Calculated properties

aqueous H$_{2}$O$_{2}$ oxidation, with HF participating, of the Ge–Si bond in a cluster mimicking SiGe (Ge(SiH$_{3}$)$_{3}$-SiH$_{3}$), 3 further explicit waters, etchant at 1 mol/L, its parts already together, multistep oxidation | r2SCAN-D4/SMD//B3LYP-D4 (remark: this method missed its lab check; the change with temperature is unreliable; ωB97M-V's barriers for Ge and SiGe are far above those from measured etch rates) | log10(k$_{Eyring}$/s⁻¹) per bond at 80 °C with 1 mol/L pre-associated etchant -2.4
Si–O scission in SiO$_{2}$ by F⁻(aq) with NH$_{4}$⁺(aq) (cluster model: SiF$_{3}$-OSiH$_{3}$), 3 further explicit waters, etchant at 1 mol/L, its parts already together, associative path | ωB97M-V/C-PCM//B3LYP-D4 (remark: this method missed its lab check; the change with temperature is unreliable) | log10(k$_{Eyring}$/s⁻¹) per bond at 80 °C with 1 mol/L pre-associated etchant 6.7
ethylenediamine-assisted hydrolysis of the Si–C bond in the low-k organosilicate cluster model Si(OSiH$_{3}$)(OH)$_{2}$–CH$_{3}$ in aqueous solution, 3 further explicit waters, etchant at 1 mol/L, associative path | ωB97M-V/C-PCM//B3LYP-D4 (remark: this method missed its lab check; the change with temperature is unreliable) | decadic logarithm of the Eyring–Polanyi rate per bond in s⁻¹ at 80 °C with etchant at 1 mol dm⁻³ -10.7
reaction of H$_{3}$O⁺(aq) with the low-k SiOCH model cluster Si(CH$_{3}$)$_{2}$(OH)-OH that hydrolyzes the Si–O bond, 3 further explicit waters, etchant at 1 mol/L, associative path | ωB97M-V/C-PCM//B3LYP-D4 (remark: this method missed its lab check; the change with temperature is unreliable; probably too high, as the hydronium must stay beside the bond) | decadic logarithm of the Eyring–Polanyi rate per bond in s⁻¹ at 80 °C with etchant at 1 mol dm⁻³ 0.7 | decadic logarithm of the Eyring–Polanyi rate per bond in s⁻¹ at 160 °C with etchant at 1 mol dm⁻³ 1.2
the aqueous cleavage of the Sc-O bond of Sc(OH)2(H2O)-OSc(OH)2(H2O) (a cluster model of Sc2O3) by F⁻, 3 further explicit waters, etchant at 1 mol/L, a path on which the metal first binds the new group | ωB97M-V/C-PCM//B3LYP-D4 (remark: this method missed its lab check; the change with temperature is unreliable; the metal has fewer neighbors than in many solids, so may react far more easily than its film; the metal may hold too few waters; ωB97M-V's barriers on metals are below measured ones; forms with a further bridge, which can be much lower, were left out) | decadic logarithm of the Eyring–Polanyi rate per bond in s⁻¹ at 80 °C with etchant at 1 mol dm⁻³ 8.2
aqueous cleavage of the Si-O bond of Si(OH)2-O in the ring Si(OH)2O(SiH2O)4 (a cluster model of SiO2) by F⁻ with NH4⁺, 3 further explicit waters, etchant at 1 mol/L, its parts already together, associative path | LC-ωPBE-D3(BJ)/SMD//B3LYP-D4 (remark: this method missed its lab check; the change with temperature is unreliable) | log10(k$_{Eyring}$/s⁻¹) per bond at 80 °C with 1 mol/L pre-associated etchant 1.8
aqueous Si-Br hydrolysis on post-halogen-etch Si (Si(SiH$_{3}$)$_{3}$-Br cluster) with H$_{3}$O⁺ as the acid, 3 further explicit waters, etchant at 1 mol/L, associative path | r2SCAN-D4/SMD//B3LYP-D4 (remark: this method missed its lab check; the change with temperature is unreliable; rough, as its top isn't a saddle; probably too high, as the hydronium must stay beside the bond) | decadic logarithm of the Eyring–Polanyi rate per bond in s⁻¹ at 80 °C with etchant at 1 mol dm⁻³ -1.3 | decadic logarithm of the Eyring–Polanyi rate per bond in s⁻¹ at 160 °C with etchant at 1 mol dm⁻³ -0.6
HF-induced splitting of SiF$_{3}$-OSi(OH)$_{3}$ (SiO$_{2}$ model cluster) at its Si–O bond under aqueous conditions, 1 further explicit water, etchant at 1 mol/L, associative path | ωB97M-V/C-PCM//B3LYP-D4 (remark: this method missed its lab check; the change with temperature is unreliable; rough, as its top isn't a saddle) | decadic logarithm of the Eyring–Polanyi rate per bond in s⁻¹ at 80 °C with etchant at 1 mol dm⁻³ 5.5
the aqueous cleavage of the Si-Si bond of SiH3-SiH3 (a cluster model of silicon) by OH⁻, 6 further explicit waters, etchant at 1 mol/L, associative path | PBE0-D3(BJ)/SMD//B3LYP-D4 (remark: this method missed its lab check; the change with temperature is unreliable) | decadic logarithm of the Eyring–Polanyi rate per bond in s⁻¹ at 80 °C with etchant at 1 mol dm⁻³ 4.3
the aqueous cleavage of the Si-O bond of Si(OH)2-O in the ring Si(OH)2O(SiH2O)2 (a cluster model of strained SiO2) by OH⁻ with N(CH3)4⁺, 3 further explicit waters, etchant at 1 mol/L, its parts already together, associative path | LC-ωPBE-D3(BJ)/SMD//B3LYP-D4 (remark: this method missed its lab check; the change with temperature is unreliable) | log10(k$_{Eyring}$/s⁻¹) per bond at 80 °C with 1 mol/L pre-associated etchant 4.5
aqueous-phase attack of the OH⁻ ion that cleaves the Si–N bond of SiF$_{3}$-NHSi(NH$_{2}$)$_{3}$ (a cluster representing silicon nitride), 3 further explicit waters, etchant at 1 mol/L, associative path | PBE0-D3(BJ)/SMD//B3LYP-D4 (remark: this method missed its lab check; the change with temperature is unreliable; ωB97M-V's Si-N barriers are far below those from measured etch rates) | decadic logarithm of the Eyring–Polanyi rate per bond in s⁻¹ at 80 °C with etchant at 1 mol dm⁻³ 4.8
the aqueous cleavage of the Si-N bond of SiF3-NHCH3 (a cluster model of SiCN) by H3PO4, 3 further explicit waters, etchant at 1 mol/L, associative path | PBE0-D3(BJ)/SMD//B3LYP-D4 (remark: this method missed its lab check; the change with temperature is unreliable; ωB97M-V's Si-N barriers are far below those from measured etch rates) | decadic logarithm of the Eyring–Polanyi rate per bond in s⁻¹ at 80 °C with etchant at 1 mol dm⁻³ 3.7 | decadic logarithm of the Eyring–Polanyi rate per bond in s⁻¹ at 160 °C with etchant at 1 mol dm⁻³ 5.6